BeCa2O3 (Imm2, no. 44) by DFT (PBEsol) -> average ε∞ 4.067, mean long-wavelength refractive index 2.017
TiMoSSe3 (P3m1), +0.8% biaxial strain in the (0001) plane by rVV10 -> density of states N(E) averaged over approximately EF ± 0.2 eV 0.419 states/eV per atom, strain-induced change in total energy 1.585 meV atom⁻¹, average in-plane stress (tensile positive) 1.402 GPa
rhodium bromide (C2/m, no. 12), at 1 GPa by DFT-LDA -> atomic volume 23.5 Å3/atom
antiperovskite Y3AlC by HSE06 hybrid DFT (remark: doubtful: it includes the strain energy of another functional's geometry) -> formation energy per atom -0.57 eV/atom
Al3BN2As2 (Cm, no. 8) by r2SCAN meta-GGA -> atomic volume 14.0 Å3/atom
MnAl2Te4 (I-42m, no. 121), applied [001]–[110] shear of +1.12% by r2SCAN+rVV10 -> magnetic moment 0.00 μ_B/atom
TaSiGe (P3212) by BEEF-vdW -> formation energy per atom -0.28 eV/atom
Au2PdZn (P4/mmm, no. 123) by DFT-LDA -> formation energy per atom -0.21 eV/atom
Sc2InAlN4 (R-3m, no. 166) by optB86b-vdW -> atomic volume 11.0 Å3/atom
ordered TiCd0.75Hg0.25 (I4/mmm, no. 139) by BEEF-vdW -> magnetic moment 0.52 μ_B/atom
CsSnSb (P3m1, no. 156) by PBEsol+D3 -> atomic volume 38.7 Å3/atom
MoNi (Pmma), +6.75% shear strain between [001] and [100] by HSE06 hybrid DFT -> density of states N(E) averaged over approximately EF ± 0.2 eV 0.635 states/eV per atom, average Fermi velocity 4.118 10⁵ m/s, strain-induced change in total energy 23.37 meV atom⁻¹, shear stress 8.425 GPa